Calculated properties

- a-SiO2 with OH:Si = 1:6 (Si36O75H6 cell), one HCl molecule, at one cell's bottleneck, in a ring of 7 Si and 7 O atoms, centred 2 Å from the nearest atom of the undisturbed glass, closest contact H to O 1.82 Å: r2SCAN+rVV10 (remark: not checked against measurements; the glass is a bond-switching model; a lower path may be missing) barrier to permeation (highest point of the easiest path through the glass, relative to the free gas) 1.45 eV, barrier to diffusion (highest point of the easiest path through the glass, relative to the lowest site) 1.96 eV, zero-point correction to the barrier to permeation 0.07 eV
- BPSG (Si28B6P4O75 model, Si:B:P = 14:3:2), one triplet O2 molecule, at one cell's bottleneck, in a ring of 5 Si, 1 B, 1 P and 7 O atoms, centred 2.21 Å from the nearest atom of the undisturbed glass, closest contact O to B 2.46 Å: r2SCAN+rVV10 (remark: not checked against measurements; the glass is a bond-switching model; the search can miss sites where the gas takes an electron or reacts) barrier to permeation (highest point of the easiest path through the glass, relative to the free gas) 0.36 eV, barrier to diffusion (highest point of the easiest path through the glass, relative to the lowest site) 0.66 eV, zero-point correction to the barrier to permeation 0.05 eV
- glassy GeS2, one Ar atom, at one cell's bottleneck, centred 2.17 Å from the nearest atom of the undisturbed glass, closest contact Ar to S 3.23 Å: r2SCAN+rVV10 (remark: not checked against measurements; a learned potential made the glass; the top is approximate, as no saddle converged) barrier to permeation (highest point of the easiest path through the glass, relative to the free gas) 0.56 eV, barrier to diffusion (highest point of the easiest path through the glass, relative to the lowest site) 0.65 eV, zero-point correction to the barrier to permeation 0.01 eV
- amorphous fluorinated silicon oxide (SiOF) with 7 at.% fluorine (simulation cell Si36F8O68), one Cl2 molecule, at one cell's bottleneck, in a ring of 11 Si and 11 O atoms, centred 1.98 Å from the nearest atom of the undisturbed glass, closest contact Cl to F 2.76 Å: PBE0-D3(BJ) on r2SCAN+rVV10 geometries (remark: not checked against measurements; the glass is a bond-switching model) barrier to permeation (highest point of the easiest path through the glass, relative to the free gas) 1.22 eV, barrier to diffusion (highest point of the easiest path through the glass, relative to the lowest site) 1.58 eV
- organosilicate glass (SiCOH) with one methyl group to three Si (modelled as Si30C10O55H30), one H2O molecule, at one cell's bottleneck, centred 1.13 Å from the nearest atom of the undisturbed glass, closest contact H to O 1.84 Å: PBE0-D3(BJ) on r2SCAN+rVV10 geometries (remark: not checked against measurements; the glass is a bond-switching model) barrier to permeation (highest point of the easiest path through the glass, relative to the free gas) 0.14 eV, barrier to diffusion (highest point of the easiest path through the glass, relative to the lowest site) 0.57 eV
- P-doped silica glass (PSG, atomic P/Si = 1/8, Si32P4O74 supercell), one Ar atom, at one cell's bottleneck, in a ring of 7 Si, 2 P and 9 O atoms, centred 1.83 Å from the nearest atom of the undisturbed glass, closest contact Ar to O 2.58 Å: r2SCAN+rVV10 (remark: not checked against measurements; the glass is a bond-switching model) barrier to permeation (highest point of the easiest path through the glass, relative to the free gas) 1.32 eV, barrier to diffusion (highest point of the easiest path through the glass, relative to the lowest site) 1.57 eV, zero-point correction to the barrier to permeation 0.03 eV
- hydrogenated amorphous silicon nitride (SiN:H) with 20% H (modelled as Si44N62H26), one NO molecule, at one cell's bottleneck, centred 1.8 Å from the nearest atom of the undisturbed glass, closest contact O to H 2.03 Å: PBE0-D3(BJ) on r2SCAN+rVV10 geometries (remark: not checked against measurements; the glass is a bond-switching model; bonds of the glass change; the search can miss sites where the gas takes an electron or reacts; for the intact gas, which may also react with the glass; the gas reacts beyond the saddle) barrier to permeation (highest point of the easiest path through the glass, relative to the free gas) 1.98 eV, barrier to diffusion (highest point of the easiest path through the glass, relative to the lowest site) 1.69 eV
- amorphous SiOCN with 11% H (modelled as Si40O40N18C10H14), one CO2 molecule, at one cell's bottleneck, in a ring of 8 Si, 2 C, 1 N and 5 O atoms, centred 1.86 Å from the nearest atom of the undisturbed glass, closest contact C to H 2.35 Å: rev-vdW-DF2 on r2SCAN+rVV10 geometries (remark: not checked against measurements; the glass is a bond-switching model; for the intact gas, which may also react with the glass) barrier to permeation (highest point of the easiest path through the glass, relative to the free gas) 1.26 eV, barrier to diffusion (highest point of the easiest path through the glass, relative to the lowest site) 1.82 eV
- carbon-doped oxide (SiCOH) with two CH3 for every three Si (amorphous Si27C18O45H54 model), one Kr atom: r2SCAN on r2SCAN+rVV10 geometries (remark: not checked against measurements; the glass is a bond-switching model; in some cells one of the path's saddles is unconfirmed, so the barrier may be too low) barrier to permeation (highest point of the easiest path through the glass, relative to the free gas, median over 5 cells) 0.47 eV, barrier to diffusion (highest point of the easiest path through the glass, relative to the lowest site, median over 5 cells) 0.52 eV
- Si42C10O64 model of amorphous silicon oxycarbide containing 9 at.% carbon and no hydrogen, one N2 molecule, at one cell's bottleneck, in a ring of 7 Si and 7 O atoms, centred 2.31 Å from the nearest atom of the undisturbed glass, closest contact N to O 2.52 Å: r2SCAN+rVV10 (remark: not checked against measurements; the glass is a bond-switching model; for the intact gas, which may also react with the glass) barrier to permeation (highest point of the easiest path through the glass, relative to the free gas) 0.79 eV, barrier to diffusion (highest point of the easiest path through the glass, relative to the lowest site) 1.09 eV, zero-point correction to the barrier to permeation 0.06 eV
- low-density non-crystalline SiO2, one HF molecule, at one cell's bottleneck, in a ring of 11 Si and 11 O atoms, centred 2.4 Å from the nearest atom of the undisturbed glass, closest contact H to O 1.67 Å: rev-vdW-DF2 on r2SCAN+rVV10 geometries (remark: not checked against measurements; the glass is a bond-switching model; one of the path's saddles is unconfirmed, so the barrier may be too low) barrier to permeation (highest point of the easiest path through the glass, relative to the free gas) -0.09 eV, barrier to diffusion (highest point of the easiest path through the glass, relative to the lowest site) 0.33 eV
- glassy Si2N2O, one N2 molecule, at one cell's bottleneck, in a ring of 5 Si, 4 N and 1 O atoms, centred 1.04 Å from the nearest atom of the undisturbed glass, closest contact N to O 2.19 Å: r2SCAN+rVV10 (remark: not checked against measurements; a learned potential made the glass; for the intact gas, which may also react with the glass) barrier to permeation (highest point of the easiest path through the glass, relative to the free gas) 6.49 eV, barrier to diffusion (highest point of the easiest path through the glass, relative to the lowest site) 6.24 eV, zero-point correction to the barrier to permeation 0.08 eV